FeRhIrPt (Pmmm) by DFT (r2SCAN) -> mean atomic volume 14 Å³ per atom
LiRa₂AtO₆ (Fm-3m) by DFT (r2SCAN) -> distance to the convex hull 0.0 meV atom⁻¹, crystal density 8.26 g/cm3, heat of formation with spin-orbit effects included -1.712 eV per atom
Ba₃Sr₆Pt (R-3m) by DFT (r2SCAN) -> Sr–Pt nearest-neighbor distance 2.99 Å, Ba–Sr nearest-neighbor distance 4.38 Å
NbVFe (Imma) by DFT (r2SCAN) -> elastic shear modulus 75.2 GPa, tensile modulus 197 GPa, Poisson's ratio 0.31, crystal density 7.77 g/cm3, bulk modulus under hydrostatic loading 171 GPa, universal anisotropy factor A_U 0.21
Cs₂TlAg₂Br₇ (I4/mmm) by r²SCAN+rVV10 -> computed bandgap energy 0.0 eV
Th3PuN6 (P-1) by hybrid DFT (HSE06) -> computed bandgap energy 2.0 eV
TaPdCu₄ (F-43m) by DFT (r2SCAN) -> DOS at E_F with SOC 0.66 per eV per atom
K₅Mn₂S₆ (C2/c) by r²SCAN+rVV10 -> average Bader volume per K atom 22.4 Å³, average Bader volume per Mn atom 11.9 Å³, average Bader volume per S atom 37.6 Å³
YRuPdSi₂ (I-4m2) by DFT (r2SCAN) -> unscreened free-carrier plasma energy ħω_p 4.20 eV, minimum unscreened ħω_p over polarizations 3.66 eV, energy of the lowest-lying plasmon 16.67 eV, Q_LSP (−ε′/ε″) at 633 nm 0.34, solar energy absorption of an opaque layer 43 %, visible transmittance T_vis at a film thickness of 10 nm 32 %
CuSb (P6₃/mmc) by DFT (r2SCAN) -> DOS at E_F with SOC 0.44 per eV per atom
LiEuH3 (Pm-3m) by DFT (r2SCAN) -> ε_2^inter(3 eV) 1.5, ε_2^inter(5 eV) 5.5
Ni₃In₂Sn (P6/mmm) by DFT (r2SCAN) -> average Bader charge of Ni -0.36 e, average Bader charge of In 0.33 e, average Bader charge of Sn 0.42 e
C14H18F6N2O2 (P-1) by r²SCAN+rVV10 -> electron effective mass m* 9.20 m₀
Cu₂Cr₃TaS₈ (Pmma) by DFT (r2SCAN) -> magnetic moment per atom 0.0 μB/atom
Pu2Ir3Zn (R-3m) by DFT (r2SCAN) -> Pu-site μ_spin magnitude (incl. SOC) 4.36 μ_B
YPuTe₂ (R-3m) by r²SCAN+rVV10 -> magnetic moment on the plutonium atom 5.38 μ_B
Sc₅HfP₆ (C2/m) by DFT (r2SCAN) -> DOS at E_F with SOC 0.17 per eV per atom, E_coh with spin-orbit coupling 5.54 eV per atom
Ba₃LaIr₂O₉ (P6₃/mmc) by DFT (r2SCAN) -> ΔE_f -2.3 eV per atom
Pd₈TeSe₂ (C2/m) by DFT (r2SCAN) -> average Bader volume per Pd atom 16.6 Å³, average Bader volume per Te atom 19.6 Å³, average Bader volume per Se atom 16.0 Å³
Mg₃PtGa₃ (C2/m) by DFT (r2SCAN) -> ρλ along the worst axis 28.1 ×10⁻¹⁶ Ω m²
CoNi12Sb3 (P4/mmm) by DFT (r2SCAN) -> magnetic moment per atom 0.2 μB/atom
cupric molybdate (P-1) by DFT (r2SCAN) -> elastic constant C44 26.7 GPa, elastic constant C55 47.2 GPa, elastic constant C66 24.4 GPa, elastic constant C14 18.6 GPa, elastic constant C15 -5.5 GPa, elastic constant C16 3.6 GPa
Ca₃IrIn (Fmmm) by DFT (r2SCAN) -> DOS at E_F with SOC 0.55 per eV per atom
HfCoNiSn (F-43m) by DFT (r2SCAN) -> average Bader charge of Hf 1.47 e, average Bader charge of Co -0.64 e, average Bader charge of Ni -0.73 e, average Bader charge of Sn -0.10 e